Within PBEsol, CaPtBi (F-43m, cubic) is found to have a heat of formation of -0.75 eV per atom.
Rb2PdAs2 (Cmcm, orthorhombic) was studied in r2SCAN+rVV10 (remark: without LO-TO splitting), where its highest phonon wavenumber at q = 0 (without LO–TO splitting) equals 289 cm^-1.
Within G0W0@r2SCAN, Li2BeH4 (Pc) (start: r²SCAN) is found to have a lowest direct QP gap from one-shot GW starting from r2SCAN of 7.34 eV and a direct QP gap minus fundamental QP gap (G_0W_0 from r2SCAN) of 0.04 eV.
NaAlH4 (I41/a) was studied in HSE06, of the electrons alone, at long wavelengths, where its birefringence Δn equals 0.036 and its index of refraction (n) equals 1.737.
Within HSE06, YInSb2O8 (P-31m, trigonal) is found to have a theoretical Eg^dir of 4.05 eV, a theoretical band gap including spin-orbit coupling of 3.97 eV, a crystallographic density Dx of 6.19 g/cm3 and a ΔE vs. competing phases of 39 meV atom⁻¹.
Within r2SCAN, Ag3P2Te (P21/c, monoclinic) is found to have a heat of formation of -0.04 eV per atom.
Within the learned potential PET-MAD, at its own relaxed structure and not DFT's, Ba2ZnSi3 (P3m1) is found to have a MLIP-relaxed volume of 26.12 Å³/atom, an E_f (MLIP energies, MLIP-relaxed geometries) of -0.455 eV per atom and a ML-potential decomposition energy (negative if stable, all structures relaxed with the same potential) of 61 meV atom⁻¹.
Within r2SCAN, Rb2PtF6 (P-3m1, trigonal) is found to have a low-frequency dielectric constant of 5.5.
Within r2SCAN, CaW2Al4 (I4/mmm, tetragonal) is found to have a heat of formation of -0.20 eV per atom.
Within r2SCAN+rVV10, CsBr3 (Pnma, orthorhombic) (remark: without LO-TO splitting) is found to have a highest phonon wavenumber at q = 0 (without LO–TO splitting) of 210 cm^-1.
Within PBE, ordered Hf0.5Ti0.5Re (Fm-3m, cubic) is found to have a minimum plasma frequency over all directions of 7.31 eV, an ωp (maximum over directions) of 7.31 eV, a vF (rms) of 6.99 10⁵ m/s, a resistivity scaling figure of merit ρ0 × λ of 6.9 10⁻¹⁶ Ω m², a ρ × λ (best axis) of 6.9 10⁻¹⁶ Ω m² and a resistivity times electron mean free path along the axis where the product is largest of 6.9 10⁻¹⁶ Ω m².
Within r2SCAN+rVV10, LiInGeTe4 (Pc, monoclinic) is found to have a crystallographic density Dx of 5.16 g/cm3, a ΔE vs. competing phases of 17 meV atom⁻¹ and a cohesion energy of 3.05 eV per atom.
Within r2SCAN, Y3P (Pnma) is found to have a volume of 26.7 Å³/atom.
Within r2SCAN+rVV10, ordered Ge0.8Si0.2 (I41/a, tetragonal) is found to have an electron density-of-states effective mass of 1.26 m_e, a smallest principal value of the conduction-band effective mass tensor of 0.21 m_e, an electron effective mass in the heaviest direction of 0.22 m_e, an energy separation to the next conduction band at the CBM of 0.80 eV, a DOS effective mass md* for holes of 0.84 m_e and a smallest principal effective mass of holes of 0.24 m_e.
MgMnBr4 (R-3m, rhombohedral) was studied in r2SCAN+U+rVV10 (remark: or more), where its electron effective mass in the heaviest direction equals 50 m_e and its highest hole effective mass in any crystal direction equals 50 m_e.
Cu5Zn4Ga (R-3m, rhombohedral) was studied in r2SCAN, where its volume equals 12.6 Å³/atom.